{"formula": "a-GaZnO (Ga:Zn = 2:1)", "case": "O atom (bonded to 3 Ga and 1 Zn; to 2 Ga and 1 Zn without the defect; 2.44 Å from the defect) at interstitial H (charge -1; as H on metal; nearest metals Ga at 1.6 Å, Ga at 2.0 Å, Ga at 2.5 Å, Ga at 3.1 Å and Zn at 3.4 Å)", "xc": "LAK on r2SCAN geometries", "remark": "such values missed their lab check; a learned potential made the glass; usually not the lowest form at this charge", "quadrupole coupling C_Q of ¹⁷O [MHz]": 2.50}
{"formula": "[Pb(NH3)2(H2O)3]²⁺ + NH3 ⇌ [Pb(NH3)3(H2O)2]²⁺ + H2O in water", "xc": "PBE0-D3(BJ)/SMD//B3LYP-D4 with 12 explicit outer waters", "remark": "the same calculation in ωB97M-V/SMD missed its lab check; the method's mean absolute error on like measurements is 3.3 log units", "log10 of the binding constant at 25 °C": 1.2}
{"formula": "o-hafnia", "sg": "Pca21", "case": "Hf-site Y, charge 0, spin 1/2, about C1 symmetry, nucleus: O with 3 Hf at 2.05 to 2.15 Å, 2.71 Å from the atom with the most spin", "xc": "DD-PBE0 on HSE06 geometries", "remark": "a lower, rearranged state exists; the defect's images may have set the spin's place; the electron may be partly the host's own", "isotropic ¹⁷O hyperfine coupling a [MHz]": -5.14, "axial ¹⁷O hyperfine coupling b (A∥ = a + 2b) [MHz]": -6.86, "quadrupole coupling eQVzz/h of ¹⁷O [MHz]": 1.06, "net spin on the atom (in its Voronoi cell) [electrons]": 0.038}
{"formula": "amorphous InGaZnO_x (In/Ga/Zn molar ratio 1/1/2)", "case": "nearest metal to an H on metal at interstitial H (charge -1)", "xc": "LAK ΔSCF on r2SCAN geometries", "remark": "not checked against measurements; a learned potential made the glass; without the cell's charged background, about 0.2 eV higher per unit of positive charge; some sites include a lasting rearrangement of the glass; most sites probably have a lower form", "core-level Zn 2p binding-energy shift (relative to its element's mean in the defect-free film, lowest of 22 sites where that is Zn) [eV]": -0.62, "core-level Zn 2p binding-energy shift (relative to its element's mean in the defect-free film, highest of 22 sites where that is Zn) [eV]": 0.73, "core-level Zn 2p binding-energy shift (relative to its element's mean in the defect-free film, mean over the 16 sites where it's bonded to 3 O and 1 H) [eV]": -0.05, "core-level Zn 2p binding-energy shift (relative to its element's mean in the defect-free film, mean over the 5 sites where it's bonded to 4 O and 1 H) [eV]": -0.14}
{"formula": "clean GaN(10-10)", "case": "ordered monolayer of the phosphonic acid C4H11O3P (R-PO(OH)2 → RPO3H* + H*, R = butyl, H* on a surface anion), molecules packed at 3.04 per nm², 1 to a cell", "xc": "optB88-vdW on rev-vdW-DF2 geometries", "remark": "not checked against measurements; protons moved, so the layer isn't quite the equation's product", "reaction energy per molecule (from the uncoated surface and the gas, negative if favourable) [eV]": -5.72}
{"formula": "polar orthorhombic (Pca21) HfO2 with Nd on 6.25% of the cation sites and compensating vacancies on 1.56% of the O sites", "case": "clamped to the polar phase's (001) plane at -2% biaxial strain, in its own lowest orientation, one quasi-random Hf30Nd2O63 cell", "xc": "r2SCAN+rVV10", "effective coordination number of Nd": 6.4, "mean bond length of Nd [Å]": 2.343, "effective coordination number of Hf": 6.6, "mean bond length of Hf [Å]": 2.127, "effective coordination number of O": 3.3, "mean bond length of O [Å]": 2.132}
{"formula": "diamond cubic Si", "sg": "Fd-3m", "case": "In on Si's site next to Pt on Si's site, charge 0, spin 1/2, about Cs symmetry", "xc": "HSE06", "net spin on all the In atoms [electrons]": 0.01, "net spin on all the Pt atoms [electrons]": 0.19, "net spin on all the Si atoms [electrons]": 0.80}
{"formula": "substitutional W on the Al site at the Σ5(210)[001] symmetric tilt grain boundary of CsCl-type RuAl", "case": "solute coverage 2.51 atoms/nm²", "xc": "r2SCAN + Landauer transport", "remark": "this method missed its lab check on pure metals' clean boundaries; the solute hardly binds there; the solute's site lies off the boundary plane; may not be converged", "specific resistance added to the clean boundary's [fΩ m²]": 0.53, "specific resistance [fΩ m²]": 2.33, "mean electron reflection probability [%]": 75.7, "Landauer conductance per area [×10¹⁵ S/m²]": 0.3245}
{"formula": "inward diffusion of H at the Si-terminated hexagonal MoSi2(10-11) surface", "case": "the most weakly bound atom of an adsorbed layer of 9.8 H atoms/nm² (7 per cell), with the others left on the surface, from its most stable site up to 2.15 Å deep to that 2.15 to 4.3 Å deep", "xc": "RPBE on rescaled rev-vdW-DF2 geometries", "remark": "not checked against measurements", "overall barrier (without zero-point energy) [eV]": 0.55}
{"formula": "an adatom of Ti on free-standing monolayer WS2 (2H) under 2% biaxial compression", "xc": "r2SCAN+rVV10+SOC", "remark": "the same atoms are lower as another defect; such values missed their lab check", "transition level above valence band (+1/0) [eV]": 1.01, "transition level below conduction band (+1/0) [eV]": 0.75, "transition level relative to the vacuum level (+1/0) [eV]": -4.64, "transition level above valence band (0/-1) [eV]": 2.00, "transition level below conduction band (0/-1) [eV]": -0.24, "transition level relative to the vacuum level (0/-1) [eV]": -3.65}
{"formula": "C at the bcc W Σ13 (431)[-111] symmetric tilt boundary", "case": "solute concentration at the boundary of 1 atom/1.02 nm²", "xc": "RPBE", "remark": "the same calculation in r2SCAN missed its lab check", "segregation energy from an interstitial site in bulk W (negative if bound) (most stable site) [eV]": -2.08}
{"formula": "single Mg adatom on bare C54-TiSi2(001)", "case": "without surface reaction", "xc": "PBEsol", "remark": "the same calculation in r2SCAN+rVV10 missed its lab check; rests on an intact structure that is metastable against reacting with the surface; the thin slab distorts; the surface is metastable, as it has a lower form", "binding energy against the free atom (positive if bound) [eV]": 1.18}
{"formula": "Mg-Si co-doped wurtzite AlN with 8.33% Mg and 8.33% Si on the cation sites", "case": "film orientation (0001), +1% biaxial strain, Al40Mg4Si4N48 simulation cell, one quasi-random structure", "xc": "r2SCAN+rVV10", "mean bond length of Si [Å]": 1.786}
{"formula": "tetragonal BTO", "case": "Ba-site Sc", "xc": "r2SCAN", "remark": "the perfect host is probably unstable at 0 K", "distance from the Sc atom to its nearest neighbour, O (charge +1) [Å]": 2.08, "displacement of the Sc atom from the lattice site (charge +1) [Å]": 0.85}
{"formula": "α-aluminum oxide", "sg": "R-3c", "case": "Cu at an interstitial site complexed with Al-site La, charge +3, spin 1, about C1 symmetry, nucleus: O with 1 Cu at 1.87 Å, 3 Al at 1.89 to 2.11 Å and 1 La at 2.53 Å, 1.87 Å from the atom with the most spin", "xc": "PBEsol on HSE06 geometries", "isotropic ¹⁷O hyperfine coupling a [MHz]": -13.8, "axial ¹⁷O hyperfine coupling b (A∥ = a + 2b) [MHz]": -16.8, "quadrupole coupling eQVzz/h of ¹⁷O [MHz]": -3.74, "net spin on the atom (in its Voronoi cell) [electrons]": 0.194}
{"formula": "rhombohedral LAO", "sg": "R-3c", "case": "Al-site Hf complexed with La-site Ca, net charge 0 e", "xc": "r2SCAN", "Bader charge of O (one atom 3.3 Å from the defect's centre, the lower in value of 2 sorts there) [e]": -1.56, "Bader charge of O (one atom 3.3 Å from the defect's centre, the higher in value of 2 sorts there) [e]": -1.46, "Bader charge of O (one atom 3.4 Å from the defect's centre) [e]": -1.46, "Bader charge of O (one atom 3.9 Å from the defect's centre) [e]": -1.58, "Bader charge of O (one atom 4.0 Å from the defect's centre) [e]": -1.57, "Bader charge of O (one atom 4.2 Å from the defect's centre) [e]": -1.56}